DFT results

r²SCAN run on Ti2Zn5Sn in Pbam finished: Sn 5p orbital occupancy per atom = 3.6, occupied Sn 5p band centre relative to EF = -3.71 eV
r²SCAN run on WMo in P4/nmm finished: imaginary part of the interband dielectric function at 0.5 eV = 29, imaginary part of the interband dielectric function at 0.75 eV = 25, imaginary part of the interband dielectric function at 1 eV = 22, imaginary part of the interband dielectric function at 1.25 eV = 18, imaginary part of the interband dielectric function at 1.5 eV = 20, imaginary part of the interband dielectric function at 2 eV = 29
r²SCAN run on Mg2Rh4InSn in P4/mmm, 119Sn Mössbauer spectroscopy finished: isomeric shift of Sn referred to CaSnO3 or SnO2 = 1.25 mm/s, QS(Sn) = -0.02 mm/s, EFG Vzz (Sn) = 0.28 ×10²¹ V/m², EFG asymmetry parameter η at the Sn site = 0.00
r²SCAN run on Ra5AmO6 in C2/m finished: Am–O nearest-neighbor distance = 2.52 Å, Ra–O nearest-neighbor distance = 2.74 Å
r²SCAN run on Hf4AlSi in I422 finished: 11 component of the elastic stiffness tensor in Voigt notation = 215 GPa, 12 component of the elastic stiffness tensor in Voigt notation = 90.3 GPa, 13 component of the elastic stiffness tensor in Voigt notation = 79.3 GPa, 33 component of the elastic stiffness tensor in Voigt notation = 263 GPa, 44 component of the elastic stiffness tensor in Voigt notation = 109 GPa, 66 component of the elastic stiffness tensor in Voigt notation = 80.5 GPa
r²SCAN run on Y5Sc4In4 in I4/m finished: calculated bandgap = 0.00 eV
r²SCAN+rVV10 run on YbGeTe3 in P-31m finished: magnitude of the Yb spin magnetic moment with spin-orbit coupling = 0.43 Bohr magnetons
r²SCAN run on La2Rh5Cu5 in Pmmm finished: g(EF) = 0.62 per eV per atom
r²SCAN+rVV10 run on Rb2Y2Se3S in P3m1 finished: ΔHf = -2.07 eV/atom
r²SCAN run on Sc2Te in Pnma finished: 11 component of the elastic stiffness tensor in Voigt notation = 105 GPa, 12 component of the elastic stiffness tensor in Voigt notation = 53.9 GPa, 13 component of the elastic stiffness tensor in Voigt notation = 50.6 GPa, 22 component of the elastic stiffness tensor in Voigt notation = 113 GPa, 23 component of the elastic stiffness tensor in Voigt notation = 47.6 GPa, 33 component of the elastic stiffness tensor in Voigt notation = 132 GPa
r²SCAN run on NiIrPt6 in I4/mmm finished: C_abs/V of a small sphere in water (400–700 nm) = 10 μm²/μm³, C_abs/V of a small sphere in water (700–1350 nm) = 2.0 μm²/μm³
r²SCAN run on Ca8CuSn2 in C2/m finished: unscreened plasma frequency = 2.14 eV, vF,rms = 3.42 ×10⁵ m/s, ρ0λ product = 38.7 ×10⁻¹⁶ Ω m², min. plasma freq. = 1.56 eV, largest intraband plasma frequency = 2.67 eV, ρλ along the most favorable axis = 25.0 ×10⁻¹⁶ Ω m²
HSE run on Cs2BaI4 in C2/m finished: calculated minimum vertical gap between the valence and conduction bands = 4.56 eV, calculated band gap with SOC = 4.02 eV, calculated lowest direct bandgap including spin-orbit interaction = 4.35 eV
r²SCAN+rVV10 run on AuIn5Te8 in P-42m finished: 11 component of the elastic stiffness tensor in Voigt notation = 42.9 GPa, 12 component of the elastic stiffness tensor in Voigt notation = 26.7 GPa, 13 component of the elastic stiffness tensor in Voigt notation = 23.3 GPa, 33 component of the elastic stiffness tensor in Voigt notation = 42.6 GPa, 44 component of the elastic stiffness tensor in Voigt notation = 19.8 GPa, 66 component of the elastic stiffness tensor in Voigt notation = 24.3 GPa
HSE run on α-BiAsO4 finished: calculated minimum vertical gap between the valence and conduction bands = 4.94 eV, calculated band gap with SOC = 4.31 eV, calculated lowest direct bandgap including spin-orbit interaction = 4.42 eV
r²SCAN+rVV10 shifted to the HSE06 gap run on LaNdH2I4 in P-6m2 finished: n(E ⊥ c) at 589 nm = 2.35, real part of the refractive index for E ∥ c at 589 nm = 2.32
r²SCAN run on Zr2Rh5ZnB2 in P4/mbm finished: unscreened plasma frequency = 3.05 eV, vF,rms = 4.09 ×10⁵ m/s, ρ0λ product = 24.5 ×10⁻¹⁶ Ω m², min. plasma freq. = 1.13 eV, largest intraband plasma frequency = 5.03 eV, ρλ along the most favorable axis = 9.27 ×10⁻¹⁶ Ω m²
r²SCAN run on Mg4TiZn5 in P4/mmm finished: colour parameter L* = 89, colour parameter a* = -3, CIE 1976 b* coordinate = 4, C*ab = 5
r²SCAN run on LaCoSb2 in I4/mmm finished: Sb 5s orbital occupancy per atom = 1.6, occupied Sb 5s band centre relative to EF = -9.56 eV, Sb 5p orbital occupancy per atom = 3.5, occupied Sb 5p band centre relative to EF = -2.99 eV
r²SCAN run on K2Cm2Ti3O10 in I4/mmm finished: in-plane (ab) electron effective mass = 0.45 m_e
r²SCAN run on La6Ir3O in Cmc21 finished: average Bader charge of La = 1.34 e, average Bader charge of Ir = -2.21 e, average Bader charge of O = -1.42 e
r²SCAN run on Mg14MnZn in Amm2 finished: mean atoms-in-molecules (AIM) basin volume for Mg = 13.3 Å^3, mean atoms-in-molecules (AIM) basin volume for Mn = 51.9 Å^3, mean atoms-in-molecules (AIM) basin volume for Zn = 43.7 Å^3
r²SCAN+rVV10 shifted to the HSE06 gap run on Ag3CuCl8 in C2/m finished: RI at 589 nm (9° from the c axis) = 0.53, n (λ = 589 nm, E at 9° to b) = 0.35, RI (589 nm, ⊥ bc plane) = 1.90
r²SCAN run on Zr4ZnC2Sb in P-6m2 finished: bulk resistivity times mean free path along the axis where the product is largest = 28.4 ×10⁻¹⁶ Ω m²